Simulation summary

hexagonal GaN, gallium-site copper, charge 0, spin 1, about Cs symmetry, nucleus: Ga with 4 N at 1.94 to 1.95 Å, 3.23 Å from the atom with the most spin, mean of 2 alike by DD-PBE0 on HSE06 geometries (remark: the isotropic part lacks core polarization) → gallium-69 contact hyperfine constant -23.6 MHz, ⁶⁹Ga anisotropic hyperfine parameter b (A∥ = a + 2b) -0.69 MHz
beta-Ga2O3 in C2/m, interstitial hydrogen atom adjacent to a gallium-site vacancy, charge -1, spin 1/2, on the Ga site with 4 O at a mean 1.84 Å, about Cs symmetry, nucleus: Ga with 6 O at 1.95 to 2.05 Å, part of the defect, 3.66 Å from the atom with the most spin by r2SCAN on HSE06 geometries (remark: the isotropic part lacks core polarization; in a test radical the isotropic part was over 25% off the all-electron value) → gallium-69 contact hyperfine constant -4.13 MHz, ⁶⁹Ga anisotropic hyperfine parameter b (A∥ = a + 2b) 0.40 MHz